Zn₃NiSr₄ [No. 25] / GGA-PBEsol / magnetic moment: 0.00 Bohr magnetons per atom
BaSr₂As₂O₈ [No. 166] / r²SCAN / modulus of rigidity (G): 42 GPa / Young's modulus (Y): 108 GPa
Nd₃Te₂ (100) [No. 62] / r²SCAN / vacuum work function: 3.24 eV
Fe4Zn [I4/m] / r²SCAN / bulk modulus B0: 151 GPa